{"compound": "Ni1 Ru6 Ta5", "space_group": "Immm, orthorhombic", "method": "BEEF-vdW", "density of states within about 0.4 eV of the Fermi level [states/eV per atom]": 0.693}
{"compound": "Bi1 Ca1 In2", "space_group": "P4/mmm, tetragonal", "system": "neutral In vacancy (V_In), simulation box of 32 atoms", "method": "HSE12", "density of states within about 0.4 eV of the Fermi level [states/eV per atom]": 0.364}
{"compound": "Co1 Fe2 Pd9", "space_group": "P4/mmm, tetragonal", "system": "Au-for-Pd substitution (Au_Pd) (site 1 of 4), site fraction 1/36", "method": "r2SCAN", "remark": "doubtful", "density of states within about 0.4 eV of the Fermi level [states/eV per atom]": 0.760}
{"compound": "IrZnIn2", "space_group": "P63/mmc", "system": "neutral In vacancy, 32-atom cell", "method": "AM05", "density of states within about 0.4 eV of the Fermi level [states/eV per atom]": 0.319}
{"compound": "Ru4Rh3", "space_group": "P63/m", "method": "HSE06", "density of states within about 0.4 eV of the Fermi level [states/eV per atom]": 0.770}
{"compound": "Al3 Ni5", "space_group": "Cmmm, orthorhombic", "system": "Cu-for-Al substitution (Cu_Al) (next to 4 Al and 8 Ni), site fraction 1/12", "method": "HSE06", "density of states within about 0.4 eV of the Fermi level [states/eV per atom]": 0.245}
{"compound": "Ga3 La1 Ni1", "space_group": "I4mm, tetragonal", "system": "Al-for-Ga substitution (Al_Ga) (6-fold site), site fraction 1/15", "method": "PBEsol", "density of states within about 0.4 eV of the Fermi level [states/eV per atom]": 0.503}
{"compound": "Au1 Sc1 Si1", "space_group": "P-6m2, hexagonal", "system": "neutral O interstitial (O_i), simulation box of 24 atoms", "method": "PBEsol", "remark": "doubtful: the average over energy may be far from the value at the Fermi level itself, and can even change the other way", "density of states within about 0.4 eV of the Fermi level [states/eV per atom]": 0.432}